First-principles data

* KZrNO₅ (C2/c): r2SCAN meta-GGA ΔHf -1.55 eV per atom